r2SCAN+rVV10 run on freestanding (011)-oriented HfO2 thin film 16 cation layers thick, cut from the ferroelectric orthorhombic Pca2_1 phase, bulk P ∥ c, clean slab, +/− faces set by P as cut (remark: not checked against measurements; the film left that phase as it relaxed, and what it became depends on the search; the phase may yet survive in DFT; a lower form may have been missed; the k-mesh can miss a band edge) finished: ionisation energy (polarization's positive face) = 6.14 eV, ionisation energy (polarization's negative face) = 6.14 eV, electron affinity (polarization's positive face) = 1.74 eV, electron affinity (polarization's negative face) = 1.74 eV, calculated band gap (counting any surface states) = 4.40 eV